We ran r2SCAN+rVV10 on the (105) surface of Ti3N2 (space group Immm) and found that its surface energy per unit area is 2.4 J/m^2.